First-principles data

| formula | system | functional | remark | W 4f7/2 core-level binding energy relative to EF (calibrated against one experimental peak) [eV] | W 4f7/2 chemical shift referenced to the substrate's own W 4f7/2 line [eV] |
|---|---|---|---|---|---|
| adsorbate-free W (110) facet | surface W atom (bonded to H and 10 W; level with the adsorbate-free surface's top heavy atom; one of 2 alike) beside reacted SiH(NMe2)3 (split into C6H18N3Si (on W) and H (on W)), surface concentration Γ = 0.88 nm⁻² | PBEsol ΔSCF on r2SCAN+rVV10 geometries | its lab check passed, but had no case like this; other products may be lower | 31.15 | -0.24 |